LiVO2 (Fd-3m): calculated and measured properties

Density: calculated: r2SCAN meta-GGA 4.29 g/cm³; r²SCAN+rVV10 4.34 g/cm³ | expt.: 4.23 g/cm³ (high-pressure form, cubic, single crystal)